| Formula | Symmetry | System | Method | Remark | Result |
|---|---|---|---|---|---|
| Mo2C | Pbcn | Hf on Mo's site | optB86b-vdW on r2SCAN geometries | not checked against measurements | solution energy (against bulk Hf and bulk Mo) -1.00 eV |
| an extra Ni atom in amorphous TiO2 | - | charge +2, Fermi level at mid-gap, mean over cells' lowest sites | PBEsol on r2SCAN geometries | not checked against measurements; a learned potential made the glass | solution energy (against bulk Ni) -0.48 eV; solution energy (against a free Ni atom) -5.94 eV |
| vitreous MgAl2O4 | - | one triplet O2 molecule, site of lowest insertion energy in one supercell, nearest atom of the unperturbed glass 2.6 Å from its center, tightest contact O–Mg 2.45 Å | PBE0-D3(BJ) on r2SCAN+rVV10 geometries | not checked against measurements; a learned potential made the glass; the search can miss sites where the gas takes an electron or reacts | solution energy (from the free gas, negative if bound) 0.58 eV |
| amorphous As2Se3 | - | one NO molecule, at one cell's lowest site, centred 2.8 Å from the nearest atom of the undisturbed glass, closest contact N to Se 2.75 Å | r2SCAN on r2SCAN+rVV10 geometries | not checked against measurements; a learned potential made the glass; the search can miss sites where the gas takes an electron or reacts | solution energy (from the free gas, negative if bound) -0.10 eV |
| HfN | Fm-3m, #225 | substitutional Be on the Hf site (Be_Hf) | RPBE on r2SCAN geometries | not checked against measurements | solution energy (against bulk Be and bulk Hf) 2.12 eV |
| HfB2 | P6/mmm, #191 | Ti interstitial (Ti_i) | optB86b-vdW on r2SCAN geometries | not checked against measurements; may not be converged with the cell's size; it pushes an atom of B off its site | solution energy (against bulk Ti) 12.01 eV |
| normal-density amorphous SiO2 generated by bond switching | - | one HF molecule, site of lowest insertion energy in one supercell, nearest atom of the unperturbed glass 2.49 Å from its center, tightest contact H–O 1.62 Å | r2SCAN+rVV10 | not checked against measurements; the glass is a bond-switching model | solution energy (from the free gas, negative if bound) -0.59 eV; zero-point correction to the solution energy 0.07 eV |
| NbSi2 | P6222 | Mg on Nb's site | r²SCAN | not checked against measurements | solution energy (against bulk Mg and bulk Nb) 3.01 eV |